| crystal | symmetry | functional | remark | E$_{form}$ [eV per atom] |
|---|---|---|---|---|
| orthorhombic RuZn$_3$ | No. 47 | HSE | doubtful: it includes the strain energy of another functional's geometry | 0.0 |